Formula	System	Theory	Remark	Change in adsorption energy relative to the clean surface (positive = weaker binding) [eV]
CH3OH adsorbed on Ir(111) precovered with 1.9 (MeCp) per nm²	1.61 nm² cell	optB88-vdW//rev-vdW-DF2	the same calculation in rev-vdW-DF2 missed its lab check on clean surfaces; the clean surface's cell may differ in width; it binds differently on the clean surface	0.11